{"formula": "zinc-blende GaSb", "sg": "F-43m", "case": "(110) surface, 12.8 Å film", "xc": "MACE-MPA-0 (machine-learned potential)", "surface energy [J/m2]": 0.43}
{"formula": "Zr₂AlC MAX phase", "sg": "P6₃/mmc", "case": "(112̄0) surface plane, 4.9-Å-thick slab", "xc": "r2SCAN meta-GGA", "surface energy [J/m2]": 2.14}